Relaxed structures from a DFT study of the reaction Ga(C2H5)2* → GaC2H5* + H* + C2H4(g) (β-hydride elimination; the group's β H atom goes to a surface Ga atom that is three or more bonds from its site) at two bonded surface atoms (Ga-H and Sb-Ga(C2H5)2) on otherwise clean GaSb(110)

They can include metastable forms and reference structures, such as a clean host or a free molecule. Learned potentials proposed many of the starting structures, and made any amorphous part.

A slab (C4Ga31H23Sb30), relaxed in r2SCAN+rVV10 with the first 24 atoms held:
88
Lattice="12.9505 0 0 0 12.2098 0 0 0 27.5" pbc="T T F"
H 2.158 3.586 6
H 6.475 3.586 6
H 10.792 3.586 6
H 2.158 9.691 6
H 6.475 9.691 6
H 10.792 9.691 6
H 0 0.906 6.122
H 4.317 0.906 6.122
H 8.634 0.906 6.122
H 0 7.011 6.122
H 4.317 7.011 6.122
H 8.634 7.011 6.122
Ga 0 0 7.404
Ga 4.317 0 7.404
Ga 8.634 0 7.404
Sb 2.158 4.579 7.404
Sb 6.475 4.579 7.404
Sb 10.792 4.579 7.404
Ga 0 6.105 7.404
Ga 4.317 6.105 7.404
Ga 8.634 6.105 7.404
Sb 2.158 10.684 7.404
Sb 6.475 10.684 7.404
Sb 10.792 10.684 7.404
Ga 2.157 2.964 9.504
Ga 6.474 2.973 9.518
Ga 10.792 2.971 9.519
Ga 2.165 9.078 9.521
Ga 6.473 9.076 9.517
Ga 10.789 9.078 9.518
Sb 4.317 1.444 9.575
Sb 8.632 1.45 9.572
Sb 12.949 1.441 9.58
Sb 4.318 7.546 9.582
Sb 0.001 7.556 9.574
Sb 8.633 7.551 9.576
Sb 2.164 4.492 11.669
Sb 6.472 4.476 11.704
Sb 10.787 4.481 11.709
Ga 4.328 6.022 11.724
Ga 8.624 6.012 11.708
Ga 12.945 6.009 11.699
Sb 2.162 10.572 11.72
Sb 6.482 10.582 11.706
Sb 10.782 10.586 11.705
Ga 0.001 12.104 11.708
Ga 4.321 12.108 11.7
Ga 8.63 12.128 11.705
Sb 4.353 1.457 13.842
Ga 2.183 2.96 13.831
Sb 12.948 7.587 13.832
Sb 0.002 1.46 13.853
Sb 8.617 1.472 13.853
Ga 10.788 2.995 13.924
Sb 4.334 7.504 13.887
Sb 8.611 7.559 13.859
Ga 2.211 9.078 13.94
Ga 6.44 9.101 13.923
Ga 10.768 9.097 13.915
Ga 6.479 3.055 13.959
Ga 12.809 5.622 15.536
Ga 0.003 11.651 15.523
Ga 4.325 11.678 15.544
Ga 8.629 11.67 15.52
Ga 8.588 5.567 15.558
Sb 2.221 4.551 15.969
Ga 4.5 6.041 16.079
Sb 6.455 4.275 16.307
Sb 10.742 4.255 16.297
Sb 2.166 10.371 16.281
Sb 6.48 10.373 16.283
Sb 10.786 10.366 16.261
H 4.391 1.7 17.209
H 12.229 1.341 17.335
H 4.313 6.947 17.335
Ga 2.083 2.658 17.776
C 3.745 1.641 18.092
H 3.483 0.591 18.258
H 0.227 0.263 18.382
C 12.591 1.187 18.359
C 0.448 2.393 18.842
H 12.785 3.295 18.812
H 11.701 1.017 18.971
H 4.755 3.256 19.167
C 4.474 2.21 19.315
H 5.395 1.658 19.518
H 0.765 2.242 19.879
H 3.856 2.153 20.215

A slab (C2Ga31H19Sb30), relaxed in r2SCAN+rVV10 with the first 24 atoms held:
82
Lattice="12.9505 0 0 0 12.2098 0 0 0 27.5" pbc="T T F"
H 2.158 3.586 6
H 6.475 3.586 6
H 10.792 3.586 6
H 2.158 9.691 6
H 6.475 9.691 6
H 10.792 9.691 6
H 0 0.906 6.122
H 4.317 0.906 6.122
H 8.634 0.906 6.122
H 0 7.011 6.122
H 4.317 7.011 6.122
H 8.634 7.011 6.122
Ga 0 0 7.404
Ga 4.317 0 7.404
Ga 8.634 0 7.404
Sb 2.158 4.579 7.404
Sb 6.475 4.579 7.404
Sb 10.792 4.579 7.404
Ga 0 6.105 7.404
Ga 4.317 6.105 7.404
Ga 8.634 6.105 7.404
Sb 2.158 10.684 7.404
Sb 6.475 10.684 7.404
Sb 10.792 10.684 7.404
Ga 2.159 2.96 9.494
Ga 6.481 2.981 9.528
Ga 10.789 2.971 9.521
Ga 2.17 9.074 9.518
Ga 6.473 9.078 9.517
Ga 10.781 9.073 9.518
Sb 4.323 1.443 9.583
Sb 8.63 1.44 9.582
Sb 12.947 1.44 9.565
Sb 4.324 7.549 9.582
Sb 8.629 7.551 9.577
Sb 12.949 7.564 9.571
Sb 2.172 4.529 11.628
Sb 6.489 4.501 11.713
Sb 10.789 4.5 11.702
Ga 4.34 6.04 11.736
Ga 8.643 6.047 11.736
Ga 12.943 6.039 11.712
Sb 6.472 10.549 11.727
Sb 2.163 10.556 11.722
Sb 10.772 10.557 11.721
Ga 4.323 12.092 11.705
Ga 8.621 12.102 11.711
Ga 12.938 12.06 11.65
Sb 12.934 1.44 13.725
Ga 2.142 2.937 13.717
Sb 4.344 1.469 13.833
Sb 8.614 1.469 13.839
Ga 10.789 2.982 13.888
Ga 6.477 3.051 13.943
Sb 4.303 7.466 13.944
Sb 0.008 7.601 13.874
Sb 8.65 7.576 13.917
Ga 2.222 9.111 13.981
Ga 6.436 9.055 13.954
Ga 10.804 9.171 14.018
Ga 12.742 5.572 15.5
Ga 4.369 11.681 15.527
Ga 8.678 11.701 15.545
Ga 8.56 5.538 15.574
Ga 0.098 11.962 15.711
Sb 2.122 4.406 15.942
Ga 4.449 5.937 16.122
Sb 6.436 4.216 16.322
Sb 10.71 4.193 16.29
Sb 2.193 10.445 16.294
Sb 6.518 10.39 16.278
Sb 10.882 10.524 16.342
H 0.405 1.267 16.947
Ga 1.725 2.192 17.289
H 4.18 6.805 17.389
H 3.729 1.024 18.244
C 2.871 1.505 18.728
H 3.271 2.382 19.247
H 1.769 11.886 19.155
C 2.161 0.549 19.681
H 1.323 1.031 20.188
H 2.845 0.184 20.452
